Computed values

1. OsO2F4 (P61), +0.5% biaxial strain in the (0001) plane: r2SCAN+D3(BJ) electron effective mass 3.96 m_e
2. 3R-NbS2 (R3m, #160): LDA elastic constant C13 11.87 GPa, elastic constant C33 65.25 GPa, elastic constant C44 10.26 GPa, Poisson's ratio (Hill average) 0.282
3. Al4 As1 N1 P2 (P3m1, #156): MS2 (remark: doubtful: it includes the strain energy of another functional's geometry) formation energy -0.63 eV/atom
4. wurtzite InSb, -1.2% axial strain in the [0001] direction: r2SCAN mean transverse strain 0.243 %
5. ZrPtSe4 (P2/m): r2SCAN+D3(BJ) calculated band gap 0.28 eV
6. C6F4I2 (P21/c), +2% biaxial strain in the (001) plane, other dimensions held: r2SCAN+rVV10+SOC electron effective mass 0.76 m_e
7. Co4 Pd4 Pt5 (I4/m, #87): PET-OMat-S (machine-learned potential) volume 14.3 Å³/atom
8. ZrSnSSe3, sheet, +2% uniaxial strain in its plane, at right angles to a shortest lattice vector, other dimensions held: r2SCAN (remark: doubtful) electron affinity 5.87 eV
9. Ba1 Cd2 K2 S4 (C2/m, #12): v2-sregTM calculated band gap 1.87 eV
10. Al1 F6 Tl1 (R-3, #148): TASK electron effective mass 0.99 m_e
11. N2 O1 Ti2 (Cmc21, #36): evGW@r2SCAN calculated band gap 4.26 eV
12. C6H3F5O3Se (P-1, #2), at p = 0.5 GPa: rVV10 lowest optical phonon at the zone centre (negative if imaginary) 18.07 cm⁻¹
13. Ag1 Ga1 Hg2 Te4 (I-42m, #121): PET-OMat-S (machine-learned potential) shear modulus (Hill average) 14.74 GPa, Young's modulus (Hill average) 38.83 GPa, elastic constant C11 48.28 GPa, elastic constant C12 29.91 GPa, elastic constant C13 29.44 GPa, elastic constant C33 44.78 GPa
14. Co3 Fe2 Mn5 (P4/mmm, #123): PBEsol spin polarisation near the Fermi level 79.14 %, largest spin moment on one atom 2.637 μB
15. Mg2Ir2Ga3 (C2/m), -2.4% biaxial strain in the (001) plane: r2SCAN (remark: doubtful) energy relative to the unstrained cell 9.215 meV/atom
16. Cr2 Fe5 Pd3 (P2/m, #10): r2SCAN (remark: doubtful) magnetic moment 0.85 μB/atom
17. USSe (Pnma), +1.5% uniaxial strain along [100]: PBEsol lattice constant a 7.280 Å, lattice constant b 3.976 Å, lattice constant c 8.505 Å, density 9.418 g/cm³, mean distance to the nearest neighbour 2.783 Å, shortest distance from Se to its first shell of neighbours 2.985 Å
18. As3 In7 P3 Sb1 (Imm2, #44): vdW-DF-cx (remark: doubtful: it includes the strain energy of another functional's geometry) formation energy -0.15 eV/atom
19. Al4 Co1 Ni4 Ru2 (P3m1, #156): HSE06 magnetic moment 0.48 μB/atom
20. Ag2 Mg1 Sn1 (P4/mmm, #123): WC density of states within about 0.2 eV of the Fermi level 0.321 states/eV per atom
21. Al4 Au4 Ni3 Pd1 Pt4 (I4mm, #107): PBEsol formation energy -0.50 eV/atom
22. ordered Rb0.4Na0.6Br (C2/m, #12), +0.5% axial strain in the [001] direction: r2SCAN lattice constant a 15.74 Å, lattice constant b 4.486 Å, lattice constant c 11.30 Å, density 3.259 g/cm³, mean distance to the nearest neighbour 3.000 Å, shortest distance from Na to its first shell of neighbours 2.843 Å
23. 2H-TaSe2 (P63/mmc): LDA (VWN) density of states within about 0.2 eV of the Fermi level 0.838 states/eV per atom
24. Ag1 Ni3 (Pm-3m, #221): r2SCAN spin polarisation near the Fermi level -70.20 %, largest spin moment on one atom 0.603 μB